Simulation summary

Compound  Symmetry  Theory  Result
Cs5SiAs3  P-62m  DFT (r2SCAN)  total magnetic moment per atom 0.00 μB per atom
AlBe2  P6_3/mmc, hexagonal  DFT (r2SCAN)  average volume per atom 10.3 Å³/atom